DFT results

crystal; space group; system; method; result
MoFeAl6; C2/m; +1.2% biaxial strain in the (100) plane; GGA-PBEsol; "lattice parameter a 8.875 Å; lattice constant b 3.673 Å; cell length c 7.885 Å; mass density 4.531 g/cc; ⟨d_NN⟩ 2.666 Å; shortest bond length from Mo to its first coordination sphere 2.722 Å"
SiC; P3m1; +0.75% biaxial strain in the (0001) plane; GGA-PBEsol; "strain energy per atom 2.034 meV per atom; average in-plane stress (tensile positive) 4.347 GPa"
ScInO₃; P6₃/mmc, no. 194; -; GGA-PBEsol; calculated band gap 2.30 eV
TaZrSi2O8; Amm2; at 1.5 GPa; GGA-PBEsol; average volume per atom 10.8 Å^3/atom
B₂NP; R3m, no. 160; -2.4% biaxial strain in the (0001) plane, other dimensions held; GFN1-xTB (tight binding); "strain energy per atom 17.50 meV per atom; average in-plane stress (tensile positive) -13.88 GPa"
HfWO5; C2; -; mBJ; calculated band gap 3.50 eV
PbSiCSn; Pmm2, no. 25; -2% uniaxial strain along [010]; rev-vdW-DF2; "longest Si–neighbour distance in the first coordination sphere 1.833 Å; mean lateral strain ε_lat 0.274 %"
TiGe3O8; C2/m; +2% biaxial strain in the (010) plane; r²SCAN; average volume per atom 9.9 Å^3/atom